Simulation summary

gas-phase dissociative ionization e⁻ + WF6(NHMe2) → WF5(NHMe2)⁺ + F + 2 e⁻; PBE0-D3(BJ)//ωB97X-D3(BJ) (remark: not checked against measurements); thermodynamic energy threshold E_thr at 0 K 11.64 eV